Computed values

At the r2SCAN meta-GGA level, Nb8As3P5 (Cm) (+3% biaxial strain in the (001) plane, other dimensions held) shows an energy difference ΔE with respect to the unstrained lattice of 36.02 meV atom⁻¹ and a direction-averaged in-plane stress σip (positive for tension) of 10.89 GPa. According to DFT (PBE), ordered Ge₀.₈₇₅Si₀.₁₂₅ (Amm2, no. 38) ([001]–[100] shear strain: +6.75%) has an energy difference ΔE with respect to the unstrained lattice of 17.89 meV atom⁻¹ and a shear stress of 3.696 GPa. According to DFT (PBEsol), HP3-silicon disulfide ([100] axis strained uniaxially by -3%) has an energy difference ΔE with respect to the unstrained lattice of 1.924 meV atom⁻¹ and a uniaxial tensile stress (negative in compression) of -0.933 GPa. According to DFT (PBE), Ga₅AlN₆ (P3m1, no. 156) ((101̄0) in-plane biaxial strain of -1.2%) has an energy difference ΔE with respect to the unstrained lattice of 3.907 meV atom⁻¹ and a direction-averaged in-plane stress σip (positive for tension) of -4.557 GPa. According to DFT (PBEsol), L21 VFe₂Al (uniaxial ε_[001] = -4.5%, ε⊥ = 0) has an energy difference ΔE with respect to the unstrained lattice of 35.13 meV atom⁻¹ and a uniaxial tensile stress (negative in compression) of -23.57 GPa. At the PET-OMat-S (machine-learned potential) level, Ga₃Al₄P₂As₅ (Cm, no. 8) ((010) in-plane biaxial strain of -2%) shows an energy difference ΔE with respect to the unstrained lattice of 8.568 meV atom⁻¹ and a direction-averaged in-plane stress σip (positive for tension) of -3.014 GPa. At the SevenNet-0 (machine-learned potential) level, iron (I4/mmm, no. 139) ([110]–[001] shear strain: +2.25%) (remark: doubtful) shows an energy difference ΔE with respect to the unstrained lattice of 2.363 meV atom⁻¹ and a shear stress of 3.115 GPa. According to Stillinger-Weber (force field), a sheet of WSeTe (+2.4% biaxial strain in its plane) has an energy difference ΔE with respect to the unstrained lattice of 14.63 meV atom⁻¹ and a mean normal membrane stress (tension positive) of 2.760 N/m. At the Stillinger-Weber (force field) level, ordered CdS₀.₅Se₀.₅ (P4̄m2, no. 115) ([100] axis strained uniaxially by +1%) shows an energy difference ΔE with respect to the unstrained lattice of 0.735 meV atom⁻¹ and a uniaxial tensile stress (negative in compression) of 0.886 GPa. At the PET-MAD-S 1.6 (machine-learned potential) level, TiTaC₂ (Pmmn, no. 59) ([001]–[100] shear strain: +3%) shows an energy difference ΔE with respect to the unstrained lattice of 6.833 meV atom⁻¹ and a shear stress of 6.992 GPa. At the PET-OMat-S (machine-learned potential) level, Al2NP (P3m1) (-2.4% biaxial strain in the (0001) plane) shows an energy difference ΔE with respect to the unstrained lattice of 10.77 meV atom⁻¹ and a direction-averaged in-plane stress σip (positive for tension) of -5.027 GPa. At the SevenNet-l3i5 (machine-learned potential) level, ordered In₀.₅Al₀.₅P (R3m, no. 160) (uniaxial ε_[112̄0] = +2.4%, ε⊥ = 0) shows an energy difference ΔE with respect to the unstrained lattice of 4.753 meV atom⁻¹ and a uniaxial tensile stress (negative in compression) of 2.698 GPa.